Relaxed structures from a DFT study of Ni on Ga's site at the perfect screw dislocation in GaAs (F-43m)

They can include metastable forms and reference structures, such as a clean host or a free molecule. Learned potentials proposed many of the starting structures, and made any amorphous part.

The defect in the dipole's cell (As288Ga287Ni, charge +2, net moment 0.9 μB), relaxed in r2SCAN:
576
Lattice="21.2493 -19.6576 2.0034 20.655 19.6576 -2.0062 0 0 16.0337" pbc="T T T"
Ga 30.112 10.222 -0.967
As 13.841 9.345 -0.756
As 27.779 9.46 -0.756
Ga 13.836 6.89 -0.682
As 25.471 6.177 -0.568
Ga 16.152 10.182 -0.606
Ga 23.124 10.257 -0.574
As 16.15 12.641 -0.574
Ga 25.429 13.556 -0.596
As 18.509 6.124 -0.513
Ga 20.82 6.962 -0.495
As 20.81 9.419 -0.538
As 23.114 12.716 -0.511
Ga 18.461 13.475 -0.481
Ga 18.538 3.67 -0.365
As 18.438 15.929 -0.329
Ga 20.736 16.782 -0.298
Ga 40.723 0.401 0.028
As 20.656 19.232 -0.024
Ga 5.785 0.482 0.113
Ga 30.091 0.55 0.299
As 25.713 -3.653 0.378
Ga 14.121 -2.957 0.386
As 5.686 2.923 0.39
Ga 28.029 -2.809 0.468
Ga 35.924 3.561 0.469
Ga 8.002 3.698 0.623
As 11.852 -3.885 0.697
As 33.635 2.575 0.691
As 8.008 6.166 0.734
As 30.41 -6.93 0.826
Ga 11.811 -6.301 0.779
Ga 31.3 6.937 0.913
As 10.335 9.409 0.975
As 31.296 9.4 0.987
As 9.461 -6.977 1.123
Ga 10.328 6.946 1.06
Ga 32.716 -6.12 1.177
As 28.949 6.249 1.218
Ga 12.665 10.186 1.197
As 32.699 -3.626 1.258
As 12.724 2.784 1.329
Ga 28.963 3.828 1.3
Ga 26.617 10.277 1.29
As 15.015 6.091 1.366
Ga 24.305 6.994 1.443
As 17.322 9.382 1.413
As 24.297 9.452 1.415
As 26.615 12.74 1.362
Ga 14.964 13.495 1.393
Ga 7.04 -2.77 1.528
Ga 35.006 -2.823 1.506
Ga 15.027 3.632 1.517
As 21.993 6.154 1.517
Ga 17.328 6.923 1.468
Ga 19.636 10.216 1.466
As 19.624 12.672 1.518
Ga 21.933 13.512 1.517
As 4.738 -3.64 1.585
As 26.674 2.904 1.573
As 10.709 -0.569 1.664
As 19.712 2.851 1.675
Ga 22.016 3.698 1.66
As 21.898 15.967 1.68
As 34.88 -0.323 1.779
Ga 12.943 0.368 1.919
Ga 26.654 0.435 1.883
As 17.506 -0.453 2.022
As 24.375 -0.395 1.967
Ga 2.278 0.437 2.007
Ga 19.799 0.402 1.967
Ga 37.23 0.392 2.032
As 6.954 -0.333 2.099
As 20.001 -16.809 2.307
Ga 22.305 -15.954 2.315
As 22.205 -3.69 2.284
Ga 17.571 -2.906 2.277
Ga 24.509 -2.838 2.32
As 19.924 -6.992 2.446
Ga 22.235 -6.147 2.447
As 15.27 -3.753 2.407
As 37.176 2.828 2.415
Ga 4.531 3.73 2.411
As 22.283 -13.499 2.454
Ga 17.612 -12.765 2.506
Ga 24.595 -12.661 2.523
Ga 19.929 -9.453 2.5
Ga 15.28 -6.209 2.546
As 15.291 -13.617 2.614
As 17.614 -10.3 2.554
As 24.595 -10.202 2.551
As 26.915 -6.901 2.602
As 29.276 -3.621 2.602
Ga 10.61 -2.916 2.617
Ga 26.908 -9.358 2.68
As 9.173 3.014 2.725
Ga 12.968 -9.483 2.768
As 12.97 -7.031 2.779
Ga 29.245 -6.091 2.777
Ga 32.489 3.63 2.751
Ga 30.056 0.61 2.901
As 32.479 6.098 2.854
Ga 30.116 10.242 3.042
Ga 9.071 0.608 3.071
As 11.52 6.111 3.131
As 33.915 -7.015 3.177
Ga 8.289 -6.104 3.19
Ga 11.521 3.643 3.229
Ga 31.577 -2.899 3.336
As 30.136 3.011 3.26
Ga 13.838 6.921 3.327
Ga 27.786 7.008 3.274
As 13.828 9.385 3.252
As 27.785 9.464 3.268
As 8.312 -3.631 3.365
As 25.472 6.184 3.441
Ga 16.143 10.207 3.39
Ga 23.121 10.25 3.435
As 16.132 12.673 3.415
Ga 25.425 13.547 3.406
As 36.198 -3.685 3.515
As 18.502 6.113 3.494
Ga 20.815 6.955 3.512
As 20.806 9.412 3.469
As 23.111 12.708 3.495
Ga 18.45 13.487 3.525
Ga 3.542 -2.835 3.647
As 16.216 2.81 3.58
Ga 18.527 3.656 3.644
Ga 25.494 3.728 3.561
Ga 38.516 -2.894 3.685
As 23.19 2.886 3.68
As 18.42 15.943 3.678
Ga 20.722 16.791 3.714
As 27.935 -0.332 3.876
As 3.382 -0.395 3.996
As 20.973 -0.423 3.989
As 38.462 -0.448 3.969
Ga 16.263 0.37 3.967
Ga 23.255 0.436 3.956
Ga 33.933 0.408 4.01
Ga 40.75 0.408 4.009
As 20.635 19.24 4.004
As 13.936 -0.482 4.07
Ga 5.649 0.438 4.078
As 23.477 -16.771 4.296
Ga 18.829 -15.988 4.34
As 18.742 -3.726 4.293
Ga 21.042 -2.874 4.261
As 31.704 -0.558 4.288
Ga 18.763 -6.183 4.445
As 25.7 -3.636 4.385
Ga 14.077 -2.928 4.393
Ga 28.004 -2.768 4.443
As 5.706 2.907 4.4
As 18.805 -13.536 4.489
As 25.761 -13.473 4.533
Ga 21.116 -12.694 4.466
As 21.108 -10.237 4.506
Ga 23.422 -9.398 4.539
As 16.455 -7.023 4.535
As 23.415 -6.939 4.476
Ga 35.982 3.64 4.478
Ga 16.458 -9.48 4.574
Ga 25.73 -6.097 4.563
Ga 14.143 -12.765 4.658
Ga 28.074 -12.652 4.701
As 14.147 -10.312 4.724
As 28.076 -10.199 4.705
As 11.744 -3.665 4.683
As 33.677 2.8 4.673
Ga 7.994 3.833 4.683
As 30.412 -6.965 4.842
Ga 11.76 -6.15 4.779
As 7.985 6.256 4.758
Ga 30.402 -9.42 4.931
Ga 31.286 6.937 4.918
As 10.336 9.413 4.987
As 31.29 9.398 4.992
As 9.452 -6.95 5.138
Ga 10.331 6.955 5.067
Ga 32.762 -6.292 5.184
As 28.963 6.163 5.24
Ga 12.663 10.182 5.241
As 32.807 -3.877 5.256
Ga 28.96 3.698 5.348
Ga 26.605 10.287 5.296
As 12.717 2.735 5.367
As 15.008 6.075 5.369
As 17.316 9.384 5.409
As 24.293 9.447 5.424
As 26.6 12.739 5.374
Ga 14.976 13.45 5.431
Ga 7.057 -2.812 5.503
Ga 15.024 3.609 5.533
As 21.987 6.154 5.524
Ga 17.322 6.921 5.471
Ga 24.299 6.989 5.453
Ga 19.633 10.217 5.471
As 19.623 12.676 5.52
Ga 21.936 13.517 5.522
As 4.742 -3.656 5.587
Ga 35.072 -2.938 5.564
As 26.646 2.921 5.584
Ga 9.032 0.555 5.679
As 19.711 2.85 5.679
Ga 22.014 3.7 5.663
As 21.903 15.976 5.682
As 35.142 -0.492 5.911
Ga 19.785 0.399 5.94
Ga 26.748 0.48 5.851
As 17.503 -0.461 5.967
As 6.824 -0.391 6.032
As 24.443 -0.38 5.978
Ga 37.382 0.38 6.034
Ga 12.847 0.328 6.134
Ga 2.274 0.438 6.056
As 20.007 -16.805 6.309
Ga 22.309 -15.958 6.318
As 22.214 -3.68 6.301
Ga 17.562 -2.91 6.271
Ga 24.517 -2.825 6.337
As 15.263 -3.761 6.387
As 37.197 2.813 6.409
Ga 4.528 3.728 6.395
As 22.288 -13.502 6.46
Ga 17.632 -12.731 6.517
Ga 24.598 -12.663 6.532
Ga 19.939 -9.437 6.512
As 19.931 -6.979 6.461
Ga 15.278 -6.216 6.541
Ga 22.242 -6.138 6.46
As 15.32 -13.562 6.629
As 17.627 -10.274 6.568
As 24.59 -10.207 6.558
As 26.902 -6.927 6.604
As 29.227 -3.652 6.576
Ga 12.963 -9.484 6.743
Ga 26.908 -9.385 6.682
As 12.961 -7.029 6.727
As 9.165 2.87 6.658
Ga 29.221 -6.11 6.774
Ga 10.609 -3.016 6.829
Ga 32.436 3.649 6.801
As 31.655 -0.586 6.882
As 32.463 6.11 6.866
Ga 31.565 -3.012 7.14
As 10.692 -0.59 7.086
As 11.504 6.101 7.135
Ga 30.109 10.23 7.052
Ga 8.269 -6.111 7.211
Ga 11.475 3.638 7.206
As 33.912 -7.024 7.25
As 30.124 2.879 7.334
Ga 13.835 6.888 7.335
Ga 27.776 7.019 7.25
As 13.839 9.342 7.26
As 27.777 9.466 7.262
As 8.27 -3.652 7.404
As 25.469 6.18 7.449
Ga 16.151 10.177 7.407
Ga 23.124 10.257 7.442
As 16.148 12.633 7.438
Ga 25.429 13.555 7.421
As 18.508 6.126 7.5
Ga 20.82 6.962 7.521
As 20.808 9.419 7.477
As 23.112 12.716 7.505
Ga 18.455 13.474 7.537
As 36.213 -3.755 7.578
As 16.24 2.816 7.596
Ga 25.485 3.725 7.596
Ga 38.51 -2.908 7.714
Ga 3.552 -2.827 7.651
As 23.179 2.887 7.688
Ga 18.538 3.671 7.65
As 18.429 15.93 7.692
Ga 20.727 16.783 7.723
Ga 33.804 0.331 7.844
Ga 23.231 0.436 7.935
As 38.451 -0.463 8.033
As 3.47 -0.383 8.018
As 20.936 -0.419 7.986
As 27.786 -0.392 7.951
Ga 16.428 0.379 7.969
As 20.629 19.231 8.014
As 14.187 -0.504 8.056
Ga 40.727 0.401 8.05
Ga 5.778 0.479 8.136
As 23.471 -16.768 8.309
As 18.725 -3.719 8.3
Ga 21.027 -2.87 8.266
Ga 29.993 0.561 8.285
Ga 18.837 -15.988 8.35
As 25.702 -3.656 8.397
Ga 14.122 -2.956 8.403
As 5.682 2.921 8.41
As 18.811 -13.536 8.495
As 25.763 -13.472 8.545
Ga 21.119 -12.696 8.473
As 21.11 -10.24 8.514
Ga 23.422 -9.403 8.549
As 16.442 -7.013 8.546
As 23.413 -6.946 8.486
Ga 18.754 -6.177 8.454
Ga 28.016 -2.813 8.479
Ga 35.978 3.606 8.464
Ga 16.449 -9.471 8.585
Ga 25.726 -6.111 8.57
As 33.672 2.729 8.633
Ga 7.999 3.695 8.642
Ga 14.134 -12.745 8.669
Ga 28.07 -12.632 8.745
As 14.128 -10.283 8.733
As 28.075 -10.182 8.73
As 11.853 -3.883 8.714
As 30.402 -6.949 8.844
Ga 11.813 -6.299 8.796
As 8.005 6.162 8.753
Ga 30.407 -9.412 8.943
Ga 31.291 6.952 8.936
As 10.331 9.399 8.994
As 31.295 9.409 9.009
As 9.461 -6.972 9.14
Ga 10.325 6.938 9.078
Ga 32.711 -6.152 9.198
As 28.943 6.255 9.235
Ga 12.661 10.171 9.218
As 32.699 -3.672 9.279
As 12.723 2.783 9.346
Ga 28.954 3.834 9.309
Ga 26.618 10.276 9.309
As 15.015 6.09 9.383
As 17.321 9.379 9.43
As 24.297 9.452 9.432
As 26.616 12.739 9.38
Ga 14.973 13.44 9.429
Ga 7.04 -2.773 9.545
Ga 15.027 3.631 9.534
As 21.992 6.154 9.534
Ga 17.328 6.921 9.484
Ga 24.305 6.994 9.462
Ga 19.634 10.214 9.483
As 19.622 12.67 9.534
Ga 21.932 13.511 9.533
As 4.737 -3.641 9.602
Ga 35.029 -2.929 9.572
As 26.666 2.906 9.589
As 10.71 -0.569 9.681
As 19.712 2.852 9.692
Ga 22.015 3.698 9.679
As 21.896 15.965 9.696
As 34.895 -0.49 9.909
Ga 12.944 0.368 9.936
Ga 26.609 0.437 9.903
As 17.505 -0.452 10.04
As 24.343 -0.397 9.991
Ga 2.259 0.435 10.037
Ga 19.799 0.403 9.985
Ga 37.209 0.368 10.032
As 6.954 -0.335 10.117
As 20.005 -16.807 10.324
Ga 22.306 -15.954 10.333
As 22.2 -3.691 10.303
Ga 17.571 -2.905 10.295
Ga 24.502 -2.838 10.338
As 15.27 -3.751 10.425
As 37.164 2.808 10.422
Ga 4.526 3.727 10.431
As 22.284 -13.499 10.471
Ga 17.625 -12.745 10.521
Ga 24.594 -12.663 10.54
Ga 19.934 -9.446 10.518
As 19.925 -6.988 10.465
Ga 22.234 -6.146 10.466
As 15.311 -13.587 10.623
As 17.621 -10.286 10.571
As 24.593 -10.204 10.568
As 26.909 -6.906 10.618
Ga 15.281 -6.207 10.564
As 29.264 -3.632 10.611
Ga 10.611 -2.917 10.634
Ga 26.905 -9.362 10.696
As 9.172 3.013 10.742
Ga 12.969 -9.479 10.787
As 12.971 -7.029 10.798
Ga 29.237 -6.1 10.79
Ga 32.483 3.622 10.77
Ga 30.032 0.604 10.885
As 32.483 6.088 10.866
Ga 9.073 0.607 11.087
As 11.52 6.108 11.149
Ga 30.119 10.232 11.069
As 33.912 -7.036 11.201
Ga 8.291 -6.108 11.21
Ga 11.521 3.64 11.248
Ga 31.567 -2.929 11.339
As 30.132 3.004 11.261
Ga 13.838 6.917 11.347
Ga 27.788 7.006 11.296
As 13.829 9.378 11.273
As 27.786 9.461 11.289
As 8.313 -3.634 11.383
Ga 16.148 10.19 11.418
Ga 25.426 13.545 11.423
As 18.502 6.113 11.512
As 25.472 6.184 11.462
Ga 20.814 6.954 11.529
As 20.806 9.411 11.486
Ga 23.121 10.249 11.452
As 16.14 12.648 11.45
As 23.112 12.706 11.511
Ga 18.452 13.481 11.545
As 36.212 -3.765 11.557
As 16.216 2.81 11.598
Ga 25.495 3.729 11.58
Ga 38.503 -2.91 11.715
Ga 3.541 -2.837 11.664
As 23.19 2.887 11.701
Ga 18.527 3.656 11.662
As 18.421 15.936 11.7
Ga 20.722 16.786 11.733
As 27.917 -0.332 11.875
As 38.379 -0.464 12.016
As 3.381 -0.397 12.015
As 20.968 -0.422 12.013
Ga 16.263 0.37 11.985
Ga 23.248 0.437 11.984
As 20.627 19.236 12.019
As 13.936 -0.483 12.087
Ga 33.893 0.328 12.075
Ga 5.649 0.437 12.095
Ga 40.693 0.396 12.051
As 23.47 -16.773 12.317
As 18.741 -3.726 12.312
Ga 21.04 -2.874 12.281
As 31.656 -0.589 12.26
Ga 18.818 -16.002 12.357
As 25.7 -3.635 12.4
Ga 14.077 -2.929 12.411
As 5.706 2.906 12.418
As 18.8 -13.545 12.504
Ga 21.111 -12.7 12.484
As 21.107 -10.241 12.524
As 23.415 -6.94 12.494
Ga 18.763 -6.183 12.464
Ga 28.003 -2.763 12.453
Ga 35.976 3.619 12.491
As 25.757 -13.476 12.552
Ga 16.458 -9.48 12.592
Ga 23.421 -9.4 12.557
As 16.455 -7.023 12.553
Ga 25.73 -6.096 12.58
Ga 14.148 -12.769 12.672
Ga 28.07 -12.656 12.72
As 14.148 -10.316 12.741
As 28.072 -10.203 12.722
As 11.744 -3.666 12.701
As 33.681 2.748 12.671
Ga 7.994 3.833 12.701
Ga 11.761 -6.152 12.798
As 7.985 6.256 12.775
Ga 30.396 -9.427 12.949
As 30.404 -6.973 12.856
Ga 31.302 6.899 12.947
As 10.337 9.415 13.004
As 31.297 9.371 13.017
Ga 10.331 6.956 13.085
As 9.454 -6.957 13.161
Ga 32.751 -6.308 13.202
As 32.788 -3.896 13.27
As 28.97 6.15 13.259
Ga 12.663 10.184 13.26
Ga 26.605 10.285 13.315
As 12.717 2.734 13.385
Ga 28.969 3.684 13.365
As 15.01 6.073 13.388
As 17.32 9.378 13.435
As 24.293 9.446 13.442
As 26.6 12.738 13.391
Ga 7.059 -2.814 13.519
As 21.987 6.155 13.542
Ga 17.324 6.917 13.493
Ga 24.299 6.988 13.472
Ga 19.635 10.214 13.489
As 19.628 12.672 13.538
Ga 14.976 13.447 13.456
Ga 21.94 13.516 13.538
As 4.744 -3.657 13.602
Ga 35.055 -2.986 13.572
As 26.652 2.916 13.601
Ga 15.024 3.608 13.551
Ga 9.036 0.555 13.694
As 19.711 2.85 13.697
Ga 22.015 3.7 13.682
As 21.91 15.973 13.697
Ga 26.769 0.475 13.874
As 17.501 -0.462 13.987
As 6.829 -0.392 14.045
As 24.457 -0.38 14.001
Ga 19.783 0.399 13.963
As 34.992 -0.573 14.062
Ga 2.268 0.438 14.069
Ga 37.266 0.351 14.112
Ga 12.847 0.327 14.152
As 19.988 -16.813 14.333
Ga 22.296 -15.965 14.339
As 22.216 -3.68 14.319
Ga 17.561 -2.912 14.289
As 15.262 -3.764 14.405
Ga 24.521 -2.825 14.354
As 37.158 2.792 14.443
Ga 4.527 3.73 14.411
As 22.282 -13.507 14.479
Ga 17.626 -12.741 14.533
Ga 19.937 -9.442 14.529
As 19.931 -6.982 14.478
Ga 22.242 -6.139 14.477
As 15.315 -13.58 14.645
Ga 24.595 -12.663 14.55
As 17.624 -10.282 14.585
As 24.593 -10.204 14.576
As 26.915 -6.911 14.62
Ga 15.277 -6.22 14.559
As 29.251 -3.612 14.588
Ga 26.913 -9.375 14.699
As 12.96 -7.036 14.746
As 9.167 2.869 14.674
Ga 12.963 -9.493 14.762
Ga 29.239 -6.083 14.788
Ga 10.608 -3.017 14.846
Ga 32.464 3.543 14.83
As 31.83 -0.491 14.85
As 32.481 6.04 14.899
Ga 31.595 -2.93 15.148
As 10.693 -0.591 15.103
Ga 8.269 -6.113 15.229
Ga 11.476 3.64 15.223
As 11.505 6.103 15.152
As 33.91 -7.02 15.269
Ga 27.779 7.012 15.268
As 8.27 -3.654 15.422
As 30.128 2.861 15.358
As 36.209 -3.753 15.599
As 16.24 2.815 15.613
Ga 25.491 3.721 15.614
Ga 38.508 -2.911 15.732
Ga 3.558 -2.827 15.665
As 23.183 2.886 15.705
Ni 33.798 0.344 15.856
As 3.48 -0.382 16.024
As 20.943 -0.419 16.005
As 27.858 -0.39 15.961
Ga 16.426 0.379 15.987
Ga 23.241 0.435 15.956
As 14.186 -0.505 16.074
As 38.443 -0.467 16.059
As 23.469 -16.769 16.326
As 18.726 -3.721 16.317
Ga 21.028 -2.87 16.283
Ga 18.811 -16.006 16.373
As 18.798 -13.551 16.513
Ga 21.11 -12.705 16.49
As 21.107 -10.247 16.531
As 23.416 -6.947 16.502
Ga 18.752 -6.18 16.471
As 25.764 -13.47 16.562
Ga 16.446 -9.48 16.602
Ga 23.42 -9.405 16.566
As 16.441 -7.02 16.563
Ga 25.732 -6.109 16.587
Ga 14.131 -12.764 16.687
As 28.08 -10.175 16.747
Ga 28.072 -12.627 16.762
As 14.126 -10.298 16.751
Ga 30.412 -9.399 16.958
